DFT results

Crystal, System, Functional, Remark, "Core-level Ge 3d5/2 binding energy (from the vacuum level of the adsorbate-free surface, calibrated to one measured line) [eV]", Core-level Ge 3d5/2 binding-energy shift (relative to the substrate's own line) [eV]
bare Ge(100) slab with p(2×2) dimer buckling, "surface Ge atom (bonded to H and 3 Ge; 0.7 Å below the adsorbate-free surface's top heavy atom) beside intact adsorbed SiHMe3, adsorbed at an areal density of 0.78/nm²", PBEsol ΔSCF on r²SCAN+rVV10 geometries, "its lab check passed, but had no case like this; a 3p hole stands in for the 3d one", 34.13, 0.31